scalar-relativistic ωB97M-V predicts that the isolated neutral K–Tc diatomic system (unrestricted formalism, lowest electronic state obtained) (remark: unlike r2SCAN's) has a net number of unpaired spins (0.35 Å apart) of 2, a net number of unpaired spins (1 Å apart) of 0.00, a net number of unpaired spins (1.5 Å apart) of 2, a net number of unpaired spins (1.6 Å apart) of 2 and a net number of unpaired spins (2 Å apart) of 2.
DFT (r2SCAN) gives O on P's site in zinc-blende GaP (F-43m) (in its lowest form at each charge) (remark: not checked against measurements) a relaxation volume (charge +1, Fermi level at the valence band top) of -10.1 Å³, a relaxation volume (charge +1, Fermi level at the conduction band bottom) of -13.2 Å³, a slope of the formation energy with tensile biaxial strain in the (001) plane (charge +1, Fermi level at the valence band top) of 64 meV/%, a slope of the formation energy with tensile strain under uniaxial stress along [110] (charge +1, Fermi level at the valence band top, minimum over orientations) of 1 meV/% and a slope of the formation energy with tensile strain under uniaxial stress along [110] (charge +1, Fermi level at the valence band top, maximum over orientations) of 61 meV/%.
harmonic transition-state theory on rev-vdW-DF2 gives the elementary step CH2CO* + * → CHCO* + H* on Rh(111) (remark: this method missed its lab check on barriers) a log10 of the forward rate constant in s⁻¹ (200 °C) of 9.6, a log10 of the forward rate constant in s⁻¹ (300 °C) of 10.3, a log10 of the forward rate constant in s⁻¹ (400 °C) of 10.8, a log10 of the backward rate constant in s⁻¹ (300 °C, per site at unit coverages) of 7.1 and a log10 of the reaction probability per collision from the gas (300 °C) of 0.0.
DFT (PBEsol) gives YCo2B2 (I4/mmm) (r2SCAN structure) a ballistic conductance per area (across the (001) plane) of 0.683 ×10¹⁵ S/m², a ballistic conductance per area (across the (100) plane) of 0.423 ×10¹⁵ S/m², a ballistic conductance per area (across the (110) plane) of 0.474 ×10¹⁵ S/m², a ballistic conductance per area (across the (101) plane) of 0.477 ×10¹⁵ S/m² and a ballistic conductance per area (across the (111) plane) of 0.483 ×10¹⁵ S/m².